Computed values

Within r2SCAN, (Mg_Ga + H) near the a-SiO2/a-InGaZnO4 interface (model 2) (3.9 Å into the amorphous InGaZnO4 from interface 1) (remark: one site in one model; a metastable level in HSE06; the glass itself may hold the carrier; the same calculation in HSE06 missed its lab check) is found to have a thermodynamic charge-state transition energy (+2/+1) measured from the valence band top of amorphous InGaZnO4 of 0.46 eV.
Within HISS, an O vacancy with added NH near the interface of amorphous Al2O3 on amorphous InGaZnO4 (0.2 Å into the amorphous InGaZnO4 from interface 1) (remark: one site in one model; a metastable level in HSE06; the same calculation in HSE06 missed its lab check) is found to have a thermodynamic charge-state transition energy (+1/0) measured from the valence band top of amorphous InGaZnO4 of 1.68 eV.